DFT results

formula & system & theory & remark & result \\
\hline
hydroxylated α-Al2O3(0001), with 15.3 bridging OH per nm² & surface O atom (bonded to 4 Al; 2.2 Å below the surface's top heavy atom; one of 21 alike) & r2SCAN ΔSCF on r2SCAN+rVV10 geometries & - & core-level O 1s binding energy (from the vacuum level, calibrated to one measured line) 534.48 eV \\
α-cristobalite SiO2(101) with 4.9 single silanols per nm² & surface O atom (bonded to H and Si, and to Zr of the adsorbate; level with the adsorbate-free surface's top heavy atom) beside intact adsorbed ZrI4, coverage 0.61 per nm² & PBEsol ΔSCF on r2SCAN+rVV10 geometries & its lab check passed, but had no case like this & core-level O 1s binding energy (from the vacuum level of the adsorbate-free surface, calibrated to one measured line) 538.88 eV; core-level O 1s binding-energy shift (relative to the substrate's own line) 0.93 eV \\
hydroxylated monoclinic HfO$_{2}$ (-111) facet with 2.3 terminal OH and 2.3 μ-OH groups per nm² & O atom (in HMoO3; bonded to Mo, and to Hf of the surface; one of 2 alike) of the adsorbed product of the step O-MoO2Cl* + H2O → O-MoO2(OH)* + HCl (earlier: MoO2Cl2 binds at O-H and loses Cl as HCl), surface coverage 0.76 nm⁻² & r2SCAN ΔSCF on r2SCAN+rVV10 geometries & its lab check passed, but had no case like this; the product may have lower forms & core-level O 1s binding energy (from the vacuum level of the adsorbate-free surface, calibrated to one measured line) 535.88 eV; core-level O 1s binding-energy shift (relative to the substrate's own line) 0.67 eV; initial-state part of the O 1s shift (relative to the substrate's own line) 0.83 eV; final-state (screening) part of the O 1s shift (relative to the substrate's own line) -0.16 eV \\
half-monolayer (2×1) phase of O in triply coordinated sites on Mo(110) & surface O atom (bonded to 3 Mo, and to Si of the adsorbate; 0.1 Å above the adsorbate-free surface's top heavy atom) beside intact adsorbed SiF4, surface coverage 0.89 nm⁻² & r2SCAN ΔSCF on r2SCAN+rVV10 geometries & its lab check passed, but had no case like this; partly dissociated, with a bond stretched by over 18%; at best metastable, as a reacted form is lower & core-level O 1s binding energy (from the Fermi level, calibrated to one measured line) 531.50 eV \\